## reaction 7 AlH3(N(CH3)3)(g) + ZrCl4(g) → ZrAl3(s) + 4 AlH2Cl(g) + 7 N(CH3)3(g) + 13/2 H2(g)
rev-vdW-DF2 results
remark: this method missed its lab check, putting depositions too far uphill
reaction energy (electronic): 2.93 eV
reaction free energy at 200 °C with each gas at 1 bar: -3.55 eV
reaction free energy at 300 °C with each gas at 1 bar: -4.78 eV
reaction free energy at 400 °C with each gas at 1 bar: -6.01 eV

## the reaction Ni(tmeda)Cl2(g) + SiH(CH3)3(g) → Ni(s) + SiCl2(g) + 7/2 C2H2(g) + 2 HCN(g) + 17/2 H2(g), tmeda: tetramethylethylenediamine
rev-vdW-DF2 results
remark: this method missed its lab check, putting depositions too far uphill
reaction energy (electronic): 16.20 eV
reaction free energy at 200 °C with each gas at 1 bar: 5.10 eV
reaction free energy at 300 °C with each gas at 1 bar: 3.25 eV
reaction free energy at 400 °C with each gas at 1 bar: 1.37 eV

## reaction 3 WOF4(g) + 3/2 CH3CH(CH3)OH(g) → W(s) + 2 WF6(g) + 9/2 CO(g) + 6 H2(g)
optB88-vdW//rev-vdW-DF2 results
remark: this method missed its lab check, putting depositions too far uphill
reaction energy (electronic): 9.72 eV
reaction free energy at 200 °C with each gas at 1 bar: 3.38 eV
reaction free energy at 300 °C with each gas at 1 bar: 2.35 eV
reaction free energy at 400 °C with each gas at 1 bar: 1.31 eV

## reaction 2 Ni(iPr-dad)2(g) + 6 Al(CH3)3(g) → Ni2Al3(s) + 3 AlH(CH3)2(g) + 12 CH3CCH(g) + 8 HCN(g) + 41/2 H2(g), iPr-dad: 1,4-diisopropyl-1,4-diazabutadiene
r2SCAN+rVV10//rev-vdW-DF2 results
remark: this method missed its lab check, putting depositions too far uphill
reaction energy (electronic): 46.27 eV
reaction free energy at 200 °C with each gas at 1 bar: 16.37 eV
reaction free energy at 300 °C with each gas at 1 bar: 11.33 eV
reaction free energy at 400 °C with each gas at 1 bar: 6.25 eV

## reaction MoF5(g) + 17/12 Si3H8(g) → MoSi2(s) + 1/4 SiF4(g) + 2 SiF2(g) + 17/3 H2(g)
r2SCAN+rVV10//rev-vdW-DF2 results
remark: this method missed its lab check, putting depositions too far uphill
reaction energy (electronic): -4.35 eV
reaction free energy at 200 °C with each gas at 1 bar: -7.37 eV
reaction free energy at 300 °C with each gas at 1 bar: -7.93 eV
reaction free energy at 400 °C with each gas at 1 bar: -8.49 eV

## the reaction Co(CH2CHCH2)(CO)3(g) + 3 HCOOH(g) → Co(s) + 9 CO(g) + 11/2 H2(g)
optB88-vdW//rev-vdW-DF2 results
remark: this method missed its lab check, putting depositions too far uphill
reaction energy (electronic): 9.23 eV
reaction free energy at 200 °C with each gas at 1 bar: 0.82 eV
reaction free energy at 300 °C with each gas at 1 bar: -0.61 eV
reaction free energy at 400 °C with each gas at 1 bar: -2.04 eV

## conversion of gaseous PtF6 + Al(CH3)3 into solid Pt and gaseous AlF3 + 3 CH3F
r2SCAN+rVV10//rev-vdW-DF2 results
remark: this method missed its lab check, putting depositions too far uphill
reaction energy (electronic): -11.15 eV
reaction free energy at 200 °C with each gas at 1 bar: -12.15 eV
reaction free energy at 300 °C with each gas at 1 bar: -12.37 eV
reaction free energy at 400 °C with each gas at 1 bar: -12.59 eV

## reaction Cu(P(CH3)3)Cp(g) + 15/2 N2O(g) → Cu(s) + P(CH3)3(g) + 5 CO(g) + 15/2 N2(g) + 5/2 H2O(g)
RPBE//rev-vdW-DF2 results
remark: this method missed its lab check, putting depositions too far uphill
reaction energy (electronic): -13.94 eV
reaction free energy at 200 °C with each gas at 1 bar: -20.17 eV
reaction free energy at 300 °C with each gas at 1 bar: -21.33 eV
reaction free energy at 400 °C with each gas at 1 bar: -22.50 eV

## the reaction CoCp(CO)2(g) + Si2H6(g) → CoSi2(s) + CpH(g) + 2 CO(g) + 5/2 H2(g)
optB88-vdW//rev-vdW-DF2 results
remark: this method missed its lab check, putting depositions too far uphill
reaction energy (electronic): 0.07 eV
reaction free energy at 200 °C with each gas at 1 bar: -2.05 eV
reaction free energy at 300 °C with each gas at 1 bar: -2.46 eV
reaction free energy at 400 °C with each gas at 1 bar: -2.86 eV

## 2 Ni(CH2CHCH2)2 + 3 SiH2Cl2 → Ni2Si + 2 SiHCl3 + 4 CH3CHCH2 (Ni2Si solid, all other species gaseous)
RPBE//rev-vdW-DF2 results
remark: this method missed its lab check, putting depositions too far uphill
reaction energy (electronic): -4.93 eV
reaction free energy at 200 °C with each gas at 1 bar: -5.50 eV
reaction free energy at 300 °C with each gas at 1 bar: -5.68 eV
reaction free energy at 400 °C with each gas at 1 bar: -5.85 eV

## reaction 5 TiCpCl3(g) + 63/2 SiH2I2(g) → Ti5Si3(s) + 5 CpH(g) + 21 SiHI3(g) + 15/2 SiCl2(g) + 37/2 H2(g)
optB88-vdW//rev-vdW-DF2 results
remark: this method missed its lab check, putting depositions too far uphill
reaction energy (electronic): 16.86 eV
reaction free energy at 200 °C with each gas at 1 bar: 7.72 eV
reaction free energy at 300 °C with each gas at 1 bar: 6.00 eV
reaction free energy at 400 °C with each gas at 1 bar: 4.24 eV

## the reaction RuCl4(g) + 2 H2O(g) → Ru(s) + O2(g) + 4 HCl(g)
r2SCAN+rVV10//rev-vdW-DF2 results
remark: this method missed its lab check, putting depositions too far uphill
reaction energy (electronic): 3.11 eV
reaction free energy at 200 °C with each gas at 1 bar: 1.63 eV
reaction free energy at 300 °C with each gas at 1 bar: 1.39 eV
reaction free energy at 400 °C with each gas at 1 bar: 1.16 eV